We ran r2SCAN+D3(BJ)-ATM on CF3GeI3 (space group C2/m, no. 12) and found that its volume per atom is 30.4 Å^3/atom.
When Cu2ZnHfS4 (space group Pmn21) is calculated with PET-OMat-S+D3(BJ) (machine-learned potential), the heat of formation is -0.83 eV atom⁻¹.
We ran PET-OMat-S (machine-learned potential) on GePtZn2 (space group P6_3/mmc, no. 194) (+1.5% isotropic strain within the (0001) plane) and found that its volume per atom is 16.8 Å^3/atom.
When F3Np (space group P6_3/m, no. 176) is calculated with HSE, the highest spin magnetic moment among all atomic sites is 3.522 μB.